We ran r²SCAN+rVV10 on I(Te) (site 2 of 3) in WMoSeTe₃ (P3m1) (1/12 substitution) and found that its calculated largest eigenvalue gap in the neighborhood of the Fermi level is 0.546 eV and its calculated energy of the lowest unoccupied state relative to the highest occupied state is 0.000 eV. When neutral Va(Li) (site 1 of 2) in Li₂TaNbO₆ (R3) (40-atom host supercell) is calculated with HSEsol, the calculated largest eigenvalue gap in the neighborhood of the Fermi level is 4.348 eV, the calculated energy of the lowest unoccupied state relative to the highest occupied state is 0.000 eV, the total spin magnetic moment of the cell is 1 μ_B and the largest local spin magnetic moment μ_spin is 0.180 μ_B.